Computed values

r2SCAN+rVV10 predicts that Si<sub>2</sub>Cl<sub>6</sub> over fluorinated rutile TiO<sub>2</sub>(110) bearing F at 5.2 nm⁻² in terminal and 5.2 nm⁻² in bridging sites (adsorbed as the whole molecule, 0.87 per square nanometre) (remark: the surface is metastable, as it has a lower form; at best metastable, as a reacted form is lower in r2SCAN+rVV10) has a closest nonbonded contact between adsorbate Si and surface F of 3.23 Å, a largest Si-Si bond length change upon adsorption of 0.037 Å and a largest Si-Cl bond length change upon adsorption of 0.003 Å.